Computed values

Calculations on an O atom (bonded to 2 In and 2 Zn; 3.90 Å from the defect) at interstitial H (charge +1; as a hydroxyl; nearest metals Zn at 2.5 Å, Zn at 2.5 Å, In at 2.8 Å, In at 2.8 Å and Ga at 2.9 Å) in amorphous InGaZnO4 of low density (5.24 g/cm³) with r²SCAN (remark: such values missed their lab check; a learned potential made the glass; includes a lasting rearrangement of the glass; the sign means little, as η is near 1) yield a nuclear quadrupole coupling constant C_Q of ¹⁷O of 2.00 MHz and an asymmetry parameter η of the electric field gradient tensor of 0.93.